Computed values

Hg substituting for Ga (site 1 of 3) in Ca4MgGa3 [P4/mmm] (1 in 12) was studied in r2SCAN+SOC (remark: doubtful: it includes the strain energy of another functional's geometry), where its substitution energy equals -0.38 eV.
Within MACE-MPA-0+D3(BJ) (machine-learned potential), the point defect Bi<sub>Te</sub> in ordered In<sub>0.5</sub>Ga<sub>0.5</sub>S<sub>0.5</sub>Te<sub>0.5</sub> [P-6m2] (1/8 substitution) is found to have a substitution energy of 0.88 eV.
The point defect Be<sub>Mg</sub> (site 3 of 3) in Mg<sub>5</sub>P<sub>8</sub> [C2/m] (1/20 substitution) was studied in DFT (PBEsol), where its substitution energy equals 1.77 eV.
Within DFT (PBEsol), the point defect O<sub>F</sub> in F<sub>6</sub>Rb<sub>2</sub>Zr [P-3m1] (1/18 substitution) is found to have a substitution energy of 4.15 eV.
Within hybrid DFT (HSE06), the point defect As<sub>N</sub> in rock-salt HfN [Fm-3m] (1/27 substitution) is found to have a substitution energy of 5.12 eV.
The point defect Sn<sub>Al</sub> (15-fold site) in Al<sub>2</sub>C<sub>2</sub>CrNb<sub>3</sub> [P3m1] (1/8 substitution) was studied in r2SCAN+SOC, where its substitution energy equals 0.52 eV.
Within r2SCAN+D3(BJ), Te substituting for Se (next to 3 Zr) in ZrSn3S6Se2 [P3m1] (1 in 6) is found to have a substitution energy of 0.89 eV.
Ag substituting for Ni in L10 NiCu [P4/mmm] (1 in 16) was studied in DFT (PBEsol), where its substitution energy equals 0.45 eV.
Within DFT (PBEsol), the point defect Fe<sub>Ni</sub> in Al<sub>4</sub>Cu<sub>2</sub>NiRh [C2] (1/4 substitution) is found to have a substitution energy of 0.54 eV.
The point defect Re<sub>Fe</sub> (site 1 of 2) in 6H-BaFeO<sub>3</sub> (1/6 substitution) was studied in DFT-LDA (remark: doubtful: it includes the strain energy of another functional's geometry), where its substitution energy equals -0.59 eV.
Within r2SCAN+SOC, the point defect Mg<sub>In</sub> (site 3 of 5) in As<sub>2</sub>Ga<sub>2</sub>In<sub>5</sub>Sb<sub>5</sub> [Cm] (1/15 substitution) (remark: doubtful: it includes the strain energy of another functional's geometry) is found to have a substitution energy of 0.09 eV.
The point defect Nb<sub>Mg</sub> in wurtzite MgTe [P6<sub>3</sub>mc] (1/24 substitution) was studied in DFT (r2SCAN) (remark: doubtful: the run may have ended in a false, metastable or unconverged electronic or spin state), where its substitution energy equals 3.68 eV.
Within DFT-LDA, the point defect Ge<sub>Al</sub> (site 4 of 4) in Al<sub>4</sub>As<sub>4</sub>In<sub>3</sub>Sb<sub>3</sub> [Cm] (1/12 substitution) (remark: doubtful: it includes the strain energy of another functional's geometry) is found to have a substitution energy of 1.00 eV.
Within r2SCAN+rVV10, the point defect O<sub>N</sub> (site 3 of 5) in CHf<sub>3</sub>N<sub>5</sub>Zr<sub>3</sub> [Pmm2] (1/10 substitution) is found to have a substitution energy of -1.48 eV.
In substituting for Si in stannite Cu2ZnSiTe4 [I-42m] (1 in 4) was studied in BEEF-vdW (remark: doubtful: it includes the strain energy of another functional's geometry), where its substitution energy equals -0.61 eV.
The point defect P<sub>C</sub> (next to 2 Nb, 2 Ta and 2 Ti) in ordered TiTa<sub>0.5</sub>Nb<sub>0.5</sub>C<sub>2</sub> [I4/mmm] (1/16 substitution) was studied in PET-OMat-S (machine-learned potential), where its substitution energy equals 1.70 eV.